| Formula | Space group | Method | g(EF) [per eV per atom] |
|---|---|---|---|
| PuWC2 | Pnma | DFT (r2SCAN) | 0.20 |
| Sr2Pd6Sb | C2/m | DFT (r2SCAN) | 0.51 |
| SrCaMgGa | F-43m | DFT (r2SCAN) | 0.57 |
| La6PdAu2N | P21/c | DFT (r2SCAN) | 0.77 |